- Mg2Zn5O7 (R3m), silver dopant on a zinc site (site 5 of 5), substitution level 1/15: DFT (PBE) (remark: doubtful: the moment doesn't fit the electron count, so bands are partly filled on this k-mesh) total spin magnetic moment of the cell 0.748 Bohr magnetons, highest spin moment of any atom 0.191 Bohr magnetons
- G-phase V6Ni16Si7, germanium dopant on a silicon site (site 2 of 2), substitution level 1/7: DFT (PBE) lattice constant a 11.10 Å, average distance from the dopant site to its 8 nearest neighbors 2.287 Å, atomic volume change ΔΩ/Ω0 1.189 %
- Ga4SeS3 (P3m1), As substituting for S (site 2 of 3), 1 in 12: r2SCANh (remark: doubtful) total spin magnetic moment of the cell 0.500 Bohr magnetons, highest spin moment of any atom 0.130 Bohr magnetons
- NbVCO (R3m), phosphorus dopant on a carbon site, 14.3% P doping: r2SCAN meta-GGA lattice constant a 3.128 Å, lattice parameter c 15.30 Å, average distance from the dopant site to its 6 nearest neighbors 2.396 Å, atomic volume change ΔΩ/Ω0 3.815 %
- Ba2ScTaS6 (11-20) (R-3), film thickness 3.5 Å: DFT (PBE) mean nearest-neighbour distance 2.509 Å, slab thickness between the outermost nuclei 2.567 Å, smallest interatomic separation 2.344 Å
- wurtzite indium(III) phosphide (10-10), film thickness 14.6 Å: revPBE+D3(BJ) ionization potential 5.02 eV [experiment: InP (F-43m): ionisation energy 5.7 eV (sum of gap and electron affinity)]
- CoNiSi4 (P4/mmm), neutral H interstitial, 24-atom cell: r2SCAN meta-GGA density of states within about 0.4 eV of the Fermi energy 0.142 states/eV per atom
- GaAl2As3 (P3m1): vdW-DF-cx calculated largest energy gap near the Fermi level 1.090 eV, calculated E_LUMO − E_HOMO 1.090 eV
- stannic oxide (P6222): DFT (PBE) mean electronic dielectric constant ε∞ 3.100 [experiment: SnO2 (P42/mnm): electronic permittivity 4.1 (approximate value)]
- B3 aluminum antimonide, neutral vacant antimony site, 32 atoms/cell: DFT (PBE) mean outward displacement of first-shell atoms from the defect site -0.306 Å, maximum host-atom displacement Δr_max 0.306 Å
- ε-indium monoselenide, atomically thin sheet, thickness of 3 layers: PBE+D3(BJ) energy of cleavage 0.30 J m⁻²
- CsKH2F4 (I422), (100) surface, 14.8 Å film: HSE06@PBE (remark: doubtful: the cells may differ in a second way, such as a distortion that only some of them made, so their differences needn't come from the stated change) ionization potential 9.34 eV
- ordered In0.4Ga0.4Al0.2As (11-20) (R3m), film thickness 4.1 Å: DFT (PBEsol) calculated Eg^dir 1.724 eV
- PbCdTe2 (R-3m), bismuth dopant on a cadmium site, 25% Bi doping: DFT (PBE) lattice constant a 4.514 Å, lattice parameter c 22.23 Å, average distance from the dopant site to its 6 nearest neighbors 3.170 Å, atomic volume change ΔΩ/Ω0 2.382 %
- Ag9Ga2Sn (P-3), neutral tin self-interstitial, 36 atoms/cell: r2SCAN meta-GGA (remark: doubtful: the cell, or its vacuum, may be too small for this result) density of states within about 0.4 eV of the Fermi energy 0.278 states/eV per atom
- Zr3CN2 (P-3m1), Hf substituting for Zr (next to 3 C and 3 N), 1 in 12: DFT (PBEsol) substitution energy E_sub -0.12 eV